DFT results

## hydroxylated m-HfO2(-111) with 2.3 terminal OH, 2.3 bridging OH and 2.3 H2O per nm², C atom (in C2H6Al; bonded to 3 H and Al; C-Al 1.96 Å) of the adsorbed product of the step O-H* + AlMe3 → O-AlMe2* + CH4, adsorbate coverage of 0.76 per nm²
HSE06 ΔSCF on r²SCAN+rVV10 geometries results
remark: not checked against measurements; the product may have lower forms
core-level C 1s binding-energy shift (relative to C bonded to 3 H and Al in gaseous AlMe3): -1.39 eV

## clean Pt(111), C atom (in CH3In; bonded to 3 H and In) of reacted InMe3 (split into CH3In (on Pt) and 2 × CH3 (on Pt)), adsorbate coverage of 0.94 per nm²
PBEsol ΔSCF on r²SCAN+rVV10 geometries results
remark: not checked against measurements; other products may be lower; a charge-transfer final state, so the main line may lie higher
core-level C 1s binding-energy shift (relative to C bonded to 3 H and In in gaseous InMe3, after adding the adsorbate-free surface's work function): 0.07 eV